Calculated properties

When the Li–Ti complex (Li(Al)–Ti(Al)) in wurtzite AlN (charge 0, spin 1/2, about Cs symmetry, nucleus: Li with 4 N at 1.94 to 2.34 Å, part of the defect, 2.34 Å from the atom with the most spin) is calculated with r2SCAN on HSE06 geometries, the isotropic ⁷Li hyperfine coupling a is -8.34 MHz, the axial ⁷Li hyperfine coupling b (A∥ = a + 2b) is 2.47 MHz, the quadrupole coupling eQVzz/h of ⁷Li is -0.36 MHz and the net spin on the atom (in its Voronoi cell) is 0.021 electrons.